Computed values

crystal	space group	system	method	remark	result
(010) LiSbS surface	No. 11	film 10.9 angstroms in thickness	HSE06 hybrid DFT	doubtful: the cells may differ in a second way, such as a distortion that only some of them made, so their differences needn't come from the stated change	calculated band gap 0.00 eV
(10-10) ScZr2N3 surface	No. 164	film 8.3 angstroms in thickness	HSE06 hybrid DFT	-	density of states within about 0.2 eV of the Fermi level 0.299 states/eV per atom
LaZnGa3	No. 107	neutral antisite La on the Zn sublattice (La_Zn), supercell size: 25 atoms, reference: pure elements	r2SCAN meta-GGA	-	formation energy 2.69 eV
Y3Ga2Sn2	No. 12	-	r2SCAN meta-GGA	-	formation energy -0.79 eV per atom
(100) Ti3Sn surface	No. 139	film 4.0 angstroms in thickness	DFT-LDA	-	density of states within about 0.2 eV of the Fermi level 1.296 states/eV per atom
Sr6AsP2At3	C2/m	-	r2SCAN meta-GGA	-	density 4.893 g/cm³; mean distance to the nearest neighbour 3.187 Å; lattice constant a 7.946 Å; lattice constant b 13.76 Å; lattice constant c 8.447 Å; β of the conventional cell 108.3 °
Zn2CdHgTeSe3	No. 8	-	HSE06 hybrid DFT	-	density 6.108 g/cm³; mean distance to the nearest neighbour 2.554 Å; lattice constant a 8.469 Å; lattice constant b 8.530 Å; lattice constant c 7.410 Å; β of the conventional cell 124.8 °
Cd3ZnSTe3	No. 38	neutral antisite Zn on the S sublattice (Zn_S), supercell size: 32 atoms, reference: pure elements	HSE06 hybrid DFT	doubtful: it includes the strain energy of another functional's geometry	formation energy 3.30 eV
Y2IrGa	No. 123	neutral Ir vacancy (V_Ir), supercell size: 32 atoms, reference: pure elements	DFT (PBEsol)	-	formation energy 1.16 eV
(100) Mg4Zr5 surface	No. 139	film 9.4 angstroms in thickness	HSE12s	doubtful: it includes the strain energy of another functional's geometry	surface energy 1.54 J/m²
(110) TiNb2CN2 surface	No. 139	film 4.3 angstroms in thickness	r2SCAN meta-GGA	-	mean distance to the nearest neighbour 2.120 Å; distance between the film's outermost nuclei 2.397 Å; shortest distance between two atoms 2.105 Å
RuPdSi4	No. 166	Al-on-Si substitution (Al_Si) (4-fold site), Al doping level: 6.25%	DFT (PBEsol)	-	density of states within about 0.4 eV of the Fermi level 0.405 states/eV per atom